Calculated properties

compound & system & method & remark & result \\
\hline
clean Cu(111) & reaction [C5H9O2]* + HfCl4 → Cl* + [C5H9O2]HfCl3* at a full inhibitor layer of pivalic acid (bound by tBuCOOH → C5H9O2* + ½ H2; 3.4 per nm²), 1.48 nm² cell, gas at 10 Pa & transition-state theory on optB88-vdW//r²SCAN+rVV10 & not checked against measurements; a chelated product may be lower; a product has no bond to the surface, and might desorb; from a constrained structure, not a true saddle; the top may be a constrained point on the way into the layer; with estimated vibrations & log10 kr (reverse reaction, kr in s⁻¹) at 250 °C 2.0 \\
wurtzite Al0.83Sc0.17N with Ga on 8.33% of the cation sites & stress-free, one quasi-random Al36Sc8Ga4N48 cell & r²SCAN+rVV10 & - & ECN(Al) 4.0; average bond distance of Al to its bonded neighbors 1.898 Å; ECN(Ga) 4.0; average bond distance of Ga to its bonded neighbors 1.951 Å; ECN(Sc) 4.0; average bond distance of Sc to its bonded neighbors 2.064 Å \\
clean Ru(0001) & reaction Ru(chd)(CO)3 → C9H7O3Ru* + H* (by C-H scission; Ru(chd)(CO)3 = tricarbonyl(1,3-cyclohexadiene)ruthenium) at a full inhibitor layer of butanethiol (bound by BuSH → C4H9S* + ½ H2; 5.7 per nm²), 1.57 nm² cell, gas at 10 Pa & transition-state theory on optB88-vdW//r²SCAN+rVV10 & not checked against measurements; from a constrained structure, not a true saddle; the final products' energy is unknown; with estimated vibrations & log10 of the net rate per site in s⁻¹ at 150 °C, ignoring competing reactions -68.0; log10 of the net rate per site in s⁻¹ at 250 °C, ignoring competing reactions -55.8; log10 of the net rate per site in s⁻¹ at 350 °C, ignoring competing reactions -47.4 \\
Si0.5Ge0.5(100)-(2×1), with one H on each dimer atom, after replacing 4.9 H per nm² by F & removal of one surface atom as SiF3(g), 1.23 nm² cell & HSE06//r²SCAN+rVV10 & not checked against measurements; a rebuilt layer, which a real surface needn't reach; an upper bound; one random arrangement of the alloy & energy cost of removal at the easiest site found, with any ligands abstracted from the surface 2.85 eV \\
gas-phase electron-impact dissociative ionization FeH + e⁻ → H⁺ + Fe + 2e⁻ & - & PBE0-D3(BJ)//ωB97X-D3(BJ) & not checked against measurements & thermochemical threshold Eth(0 K) 15.65 eV \\
reaction ring-C6* → chain-C6* on Si-terminated C54-TiSi2(111) & chain-C6: a chain of bare carbon atoms, ring-C6: a ring of bare carbon atoms & RPBE//rev-vdW-DF2 & not checked against measurements; the surface itself rearranges & reaction energy for separately adsorbed reactants and products -0.87 eV \\
HfF4(100) slab with one more HfF4 unit & reaction HfCl3* + F* + HCl(g) → HfCl4* + HF(g) at the added Hf atom (originally bonded to 6 F), 1.52 nm² cell & ωB97M-V//r²SCAN+rVV10 & not checked against measurements; a state may be metastable & reaction energy of the ligand uptake step 0.36 eV \\
Ti solute at the Σ5(001) twist GB in bcc Mo & substituting for Mo, 1.01 solute atoms per nm² & LAK + Landauer transport & the same calculation in r2SCAN missed its lab check on pure metals' clean boundaries; the solute hardly binds there; the solute's site lies off the boundary plane; may not be converged & solute-induced increase in specific grain boundary resistance 0.010 fΩ m²; resistance-area product 1.20 fΩ m²; ⟨R⟩, average electron reflection probability 58.9 %; G/A (Landauer) 0.4915 ×10¹⁵ S/m² \\
gas-phase reaction HN(CH3)2 + SiCl(OSiH3)3 → HCl + Si(OSiH3)3(N(CH3)2) & second reactant: a molecular model of a chloride; surface modeled: silica & PBE0-D3(BJ)//ωB97X-D3(BJ) & not checked against measurements & enthalpy change from reactants to products at 298 K 27.2 kJ/mol \\
amorphous SiO2 with 4.1 OH per nm² & reaction [C5H13O2Si]* + Ru(dmbd)(CO)3 → [C5H13O2Si]Ru(dmbd)(CO)2* + CO (Ru(dmbd)(CO)3 = tricarbonyl(2,3-dimethylbutadiene)ruthenium) at a full inhibitor layer of trimethoxy(propyl)silane (bound by Si(nPr)(OMe)3 + H* → SiC5H13O2* + CH4O; 2.8 per nm²), 1.45 nm² cell, gas at 10 Pa & transition-state theory on r²SCAN+rVV10 & not checked against measurements; one patch of a glass that a learned potential made; the slab has a lower form; with estimated vibrations & Arrhenius parameter Ea for the rate constant from the adsorbed state at 250 °C 2.02 eV; log10 A (s⁻¹), reaction from the adsorbed state, 250 °C 11.1; log10 of the first-order rate constant for reaction of the adsorbed species, in s⁻¹, at 250 °C -8.4; log10 kr (reverse reaction, kr in s⁻¹) at 250 °C 10.3; base-10 logarithm of the reactive sticking coefficient, 250 °C -22.2 \\
oxygen vacancy with incorporated nitrogen near the interface between amorphous Al2O3 and the amorphous InGaZn4O7 beneath it & 0.2 Å into the amorphous InGaZn4O7 from interface 2 & TASK & one site in one model; a metastable level in HSE06; the glass itself may hold the carrier; includes a wider rearrangement of the stack; the same calculation in HSE06 missed its lab check & thermodynamic transition level ε(+3/+2) relative to the valence band maximum of amorphous InGaZn4O7 1.82 eV \\
reaction TaCp(CO)2* → TaCp(CO)* + CO* on Al-terminated Al3Ta(110) & - & RPBE//rev-vdW-DF2 & - & Ea from the adsorbed reactant 0.73 eV \\